Computed values

Calculations on the elementary step *SiH2Cl2 → *SiHCl2 + *H on Si-terminated C54-TiSi2(111) in the presence of 4.4 preadsorbed CH3CH(CH3)O per nm² (A = 1.36 nm²) with rev-vdW-DF2 (remark: this method missed its lab check on clean surfaces' barriers; the surface itself rearranges; the layer rearranges into a lower form than its reference; an adsorbed state may be short-lived; the layer has a lower arrangement that the search missed; counts from the reactant's rearranged layer; the top may be too high, as its layer is in a higher form than the reactant's; the search may have missed a lower arrangement of the layer; getting through the layer probably has a higher barrier) yield an activation barrier from the adsorbed reactant of 1.14 eV.

With r²SCAN+rVV10//rev-vdW-DF2, we obtain for the elementary step SiH(CH3)3* → SiH(CH3)2* + CH3* on the Mo(110) surface precovered by acetylacetonate (2.3 per nm²) (1.75 nm² cell, acac: acetylacetonate) (remark: the same calculation in rev-vdW-DF2 missed its lab check on clean surfaces' barriers; the layer has a lower arrangement that the search missed; only an estimate, as no saddle converged; further bonds break past the saddle) an activation barrier from the adsorbed reactant of 1.03 eV and an energy of the transition state relative to the gas-phase reactant of 0.55 eV.

Calculations on the reaction Al(CH3CH(CH2)CH3)(acac)* → Al(acac)* + CH3CH(CH2)CH3* on Al/Cu-terminated θ-CuAl2(101) (acac: acetylacetonate) with rev-vdW-DF2 (remark: this method missed its lab check) yield an activation barrier from the adsorbed reactant of 1.06 eV.

With RPBE//rev-vdW-DF2, we obtain for the reaction CHCHCCH(O)CH2CH2CCH* → CHCHCCH(O)CH2CH2CC* + H* on Rh(100) an activation barrier from the adsorbed reactant of 0.72 eV.

With rev-vdW-DF2, we obtain for the reaction SiHCl3* → SiHCl2* + Cl* on Ni-terminated δ-Ni2Si(100) (axes b < a < c) precovered with 5.7 CO per nm² (1.05 nm² cell) (remark: this method missed its lab check on clean surfaces' barriers; the layer rearranges into a higher form than its reference, and a lower one may exist; it may split as it lands; the saddle has no imaginary mode on a rigid slab; the barrier may be too low, as DFT didn't follow the whole path) an activation barrier from the adsorbed reactant of 0.47 eV.

Calculations on the reaction CH3OH* → CH3* + OH* on Ir(211) precovered with 9.1 CO per nm² (1.09 nm² cell) with RPBE//rev-vdW-DF2 (remark: only an estimate, as no saddle converged; the reactant is unbound in this method, so this means little) yield an activation barrier from the adsorbed reactant of 2.03 eV.

With rev-vdW-DF2, we obtain for CHCHCCHCH* → CHCHCCHC* + H* on Si-terminated HfSi(210) (b < c < a) (remark: this method missed its lab check) an activation barrier from the adsorbed reactant of 0.97 eV.

Calculations on N2H4* → NH2NH* + H* on Ru(0001) precovered with 9.8 CO/nm² (A = 1.02 nm²) with optB88-vdW//rev-vdW-DF2 (remark: the same calculation in rev-vdW-DF2 missed its lab check on clean surfaces' barriers) yield an activation barrier from the adsorbed reactant of 1.23 eV, a reverse activation barrier from the separately adsorbed products of 1.66 eV and an energy of the transition state less that on the clean surface, both relative to the gas of -0.21 eV.

With r²SCAN+rVV10//rev-vdW-DF2, we obtain for Ta(CH3O)5(NH3)* → Ta(CH3O)5* + NH3* on TaN(10-11) (ε phase, N-term.) (remark: the same calculation in rev-vdW-DF2 missed its lab check) an activation barrier from the adsorbed reactant of 0.21 eV.

With rev-vdW-DF2, we obtain for Si3H8* ⟶ SiH3SiH2* + SiH3* on Ni/Si-terminated NiSi(111) with a PF3 areal density of 2.6 per nm² (A = 1.16 nm²) (remark: this method missed its lab check on clean surfaces' barriers; an adsorbed state may be short-lived; the layer rearranges into a higher form than its reference, and a lower one may exist; a lower path, on which other bonds change too, may exist) an activation barrier from the adsorbed reactant of 1.03 eV.

With RPBE//rev-vdW-DF2, we obtain for Ni(iPr-amd)2* → Ni(CH3CH(CH2)NC(CH3)NCH(CH3)CH3)(iPr-amd)* + H* on Al/Ni-terminated NiAl(110) at a CH3CH(CH2)CH3 precoverage of 1.8 nm⁻² (1.64 nm² cell, iPr-amd: N,N'-diisopropylacetamidinate) (remark: the reactant is unbound in this method, so this means little) an activation barrier from the adsorbed reactant of 1.18 eV.

With RPBE//rev-vdW-DF2, we obtain for the W(CH3)(CH)* fragmentation step giving W(CH3)* + CH* on an W(110) slab an activation barrier from the adsorbed reactant of 0.60 eV.

With r²SCAN+rVV10//rev-vdW-DF2, we obtain for the reaction Co(acac)2* → Co(CH3C(O)CHC(CH2)O)(acac)* + H* on Co/Si-terminated CoSi(100) precovered with 2.6 N(CH3)2 per nm² (1.56 nm² cell, acac: acetylacetonate) (remark: the same calculation in rev-vdW-DF2 missed its lab check on clean surfaces' barriers; the energy of spin polarization is rev-vdW-DF2's; the slab's lower magnetic state isn't used; may be off by tenths of an eV, from the treatment of spin; may be bound too weakly, as this method favours another spin) an activation barrier from the adsorbed reactant of 0.70 eV.

With r²SCAN+rVV10//rev-vdW-DF2, we obtain for the elementary step NbCl5* → NbCl4* + Cl* on the Si termination of NbSi2(10-12) at 16.9 nm⁻² Nb precoverage (A = 1.53 nm²) (remark: the same calculation in rev-vdW-DF2 missed its lab check on clean surfaces' barriers; the surface itself rearranges; the layer rearranges into a lower form than its reference; an adsorbed state may be short-lived; it may split as it lands; counts from the reactant's rearranged layer; the top may be too high, as its layer is in a higher form than the reactant's; the layer is metastable; only an estimate, as no saddle converged; the top lies below the separated reactants or products) an activation barrier from the adsorbed reactant of -0.12 eV.

With RPBE//rev-vdW-DF2, we obtain for the reaction Al(C2H5)3* → Al(C2H5)2* + C2H5* on Al-terminated γ-TiAl(110) precovered with 2.9 CH3CH(CH3)O per nm² (1.37 nm² cell) (remark: it may split as it lands; the saddle has no imaginary mode on a rigid slab; the reactant is unbound in this method, so this means little) an activation barrier from the adsorbed reactant of 0.29 eV.

With r²SCAN+rVV10//rev-vdW-DF2, we obtain for the reaction Al(dmap)(CH3)* → Al(CH3)* + dmap* on Al/Cu-terminated η2-CuAl(001) (axes b < c < a) (dmap: 1-dimethylamino-2-propoxide) (remark: the same calculation in rev-vdW-DF2 missed its lab check; DFT didn't follow the whole path) an activation barrier from the adsorbed reactant of 1.11 eV.

With RPBE//rev-vdW-DF2, we obtain for AlH(CH3)2* → Al(CH3)2* + H* on Al3Sc(111) (Al/Sc-terminated) with 2.5 nm⁻² of preadsorbed acetylacetonate (2.03 nm² cell, acac: acetylacetonate) (remark: the layer rearranges into a higher form than its reference, and a lower one may exist; the top lies below the separated reactants or products) an activation barrier from the adsorbed reactant of -0.37 eV, a reverse activation barrier from the separately adsorbed products of 0.30 eV and an energy of the transition state relative to the gas-phase reactant of -1.03 eV.

Calculations on the reaction Hf(N(CH3)2)3(NH3)(Cp)* → Hf(HN(CH3)2)(N(CH3)2)2(NH2)(Cp)* on Hf/N-terminated HfN(100) with optB88-vdW//rev-vdW-DF2 (remark: the same calculation in rev-vdW-DF2 missed its lab check; a much lower path may exist) yield an activation barrier from the adsorbed reactant of 1.83 eV.

Calculations on the reaction CCHCHCHCHC* → 2 CHCHC* on Si-terminated Mo5Si3(110) with RPBE//rev-vdW-DF2 yield an activation barrier from the adsorbed reactant of 1.67 eV.

With RPBE//rev-vdW-DF2, we obtain for the reaction SiH2Cl2* → SiHCl2* + H* on Si-terminated tetragonal WSi2(112) precovered with 14.5 F per nm² (1.24 nm² cell) (remark: the surface itself rearranges; the layer rearranges into a lower form than its reference; the layer has a lower arrangement that the search missed; counts from the reactant's rearranged layer; may include a further rebuilding of the surface; the reactant is unbound in this method, so this means little) an activation barrier from the adsorbed reactant of 1.99 eV.

Calculations on CH3CH(CH3)O* dissociation to CH3C(CH3)O* + H* at the (111) surface of platinum with rev-vdW-DF2 (remark: this method missed its lab check) yield an activation barrier from the adsorbed reactant of 0.22 eV.

Calculations on the dissociation of adsorbed CH3CC into adsorbed CH2CC and H on the Al/Ru-terminated RuAl(110) surface with optB88-vdW//rev-vdW-DF2 (remark: the same calculation in rev-vdW-DF2 missed its lab check) yield an activation barrier from the adsorbed reactant of 0.86 eV.